Calculated properties

- Zr-doped BaTiO3 perovskite (3 Zr replacing Ti per 8 f.u.), disorder modeled by one quasirandom supercell at zero stress: r2SCAN+rVV10 (remark: not checked against measurements) E_form from 0.625 perovskite-type BaTiO3 and 0.375 perovskite-type BaZrO3 28.9 meV per formula unit